Calculated properties

Compound & Case & Functional & Remark & C_Q(¹⁷O) [MHz] \\
\hline
amorphous InGaZnO4 (cooled at 3 K/ps) & O atom (bonded to 1 In, 1 Ga and 1 Zn at 1.84 to 2.22 Å), defect-free, quenched sample 3 & r²SCAN with semicore states & such values missed their lab check; a learned potential made the glass & -2.86 \\